{"formula": "adsorbate-free β-Si3N4(0001)", "case": "surface N atom (bonded to 2 Si, and to Pt of the adsorbate; 0.3 Å below the adsorbate-free surface's top heavy atom) beside reacted Pt(MeCp)Me3 (split into C9H15Pt (on N and Si) and H (on N)), 0.67 nm⁻² coverage", "xc": "r²SCAN+rVV10", "remark": "the surface is metastable, as it has a lower form; other products may be lower", "shortest bond length N-Si [Å]": 1.67, "longest bond length N-Si [Å]": 1.69, "bond length N-Pt (to the adsorbate) [Å]": 2.16}